Computed values

PET-OMat-S (machine-learned potential) run on GeIn2 (Fm-3m) finished: formation enthalpy = 0.06 eV/atom
PET-OMat-S (machine-learned potential) run on ordered In0.5Al0.5As (P3m1) finished: formation enthalpy = -0.32 eV/atom
RPA@PBEsol run on CoIrMnPb (F-43m) (remark: doubtful: it includes the strain energy of another functional's geometry) finished: formation enthalpy = 0.09 eV/atom
SCAN run on LaNbO4 (I41/amd) finished: formation enthalpy = -3.45 eV/atom
DFT-HSE06 run on Ga2Al4AsP5 (P3m1) finished: formation enthalpy = -0.64 eV/atom
BEEF-vdW run on PdY (Pnma) finished: formation enthalpy = -0.90 eV/atom; vs experiment: PdY (phase not stated): formation enthalpy = -190 kJ/mol (298 K, high temperature calorimetry)
r2SCAN+D3(BJ) run on CaMgCu2As2 (P-3m1) (remark: doubtful: it includes the strain energy of another functional's geometry) finished: formation enthalpy = -0.69 eV/atom
PET-OMAD-S (machine-learned potential) run on Te2Ti (P63/mmc) (remark: doubtful: it includes the strain energy of another functional's geometry) finished: formation enthalpy = -0.59 eV/atom; vs experiment: Te2Ti (P-3m1): formation enthalpy = -50.9 kcal/mol